tetragonal BiPd6V [No. 123] by DFT-r2SCAN => total magnetic moment per atom 0.00 μ_B/atom
rhombohedral Co4Fe3 [No. 166] by DFT-r2SCAN => total magnetic moment per atom 2.26 μ_B/atom